DFT results

a-InGaO (In:Ga = 2:1), In atom (bonded to 6 O; 3.62 Å from the defect) at interstitial H (charge -1; as H on metal; nearest metals In at 1.9 Å, Ga at 2.4 Å, In at 2.6 Å, Ga at 2.9 Å and In at 3.0 Å) | HSE06 on r2SCAN geometries (remark: such values missed their lab check, which had only other elements; a learned potential made the glass; usually not the lowest form at this charge) | ¹¹⁵In quadrupole coupling C_Q (eQV_zz/h): 241 MHz